First-principles data

Calculations on monoclinic La<sub>4</sub>PdS<sub>7</sub> (C2/m) with r2SCAN meta-GGA yield an electrons per atom (filled shells, La 5d) of 1.7, an electrons per atom (filled shells, La 4f) of 0.2, a band centre from the Fermi level (filled shells, La 4f) of -1.28 eV, an electrons per atom (filled shells, Pd 4d) of 8.9, a band centre from the Fermi level (filled shells, Pd 4d) of -2.49 eV and an electrons per atom (filled shells, S 3p) of 4.7.